Calculated properties

| crystal | space group | functional | magnetic moment per atom [μ_B/atom] |
|---|---|---|---|
| Ag2FeGeSe4 | Pmn2_1 | DFT (r2SCAN) | 0.00 |